DFT results

orthorhombic Al1 K1 O6 Zr2 [Amm2, #38] by PBEsol -> volume 18 Å³ per atom
trigonal P2 Pb1 Si1 [P3m1, #156] by PBE+D3(BJ) -> volume 25 Å³ per atom